At the PET-OMat-S (machine-learned potential) level, TiMoAlC (space group #164) shows a polycrystalline shear modulus in the Voigt-Reuss-Hill approximation of 113.5 GPa, a Hill Young's modulus E$_H$ of 274.5 GPa, a C$_{11}$ of 294.9 GPa, a C$_{12}$ of 76.15 GPa, a C$_{13}$ of 88.10 GPa and a C$_{33}$ of 324.4 GPa.

According to r2SCAN meta-GGA, Mn$_3$FeGe$_2$F$_{12}$ (space group #5) has an average Ge-site bond length (6 nearest neighbors) of 2.318 angstrom.

According to rSCAN, Co$_2$PtPd (space group #47) has a magnetization M of 1.24 μB per atom.

At the PBEsol0 level, LiBa$_2$CuO$_4$ (space group #123) shows a calculated E$_g$ (direct) of 3.067 eV.

At the GAM level, In$_2$Si$_2$O$_7$ (space group #227) (-1% biaxial strain in the (001) plane) shows a calculated E$_g$ (direct) of 2.551 eV.

According to N12-SX, AuHg$_2$GaS$_4$ (space group #121) has a calculated E$_g$ (direct) of 0.457 eV.

At the MACE-MPA-0 (machine-learned potential) level, Ba3Bi2Se7 (space group I4/mmm) (remark: without LO-TO splitting) shows a top zone-centre optical mode of 214 cm-1.

According to PET-OMAD-S (machine-learned potential), Ba$_3$In$_2$Ge$_4$ (space group #12) has a lowest q = 0 optical phonon frequency ν$_{opt}$ (minus sign if imaginary) of 50.43 cm-1.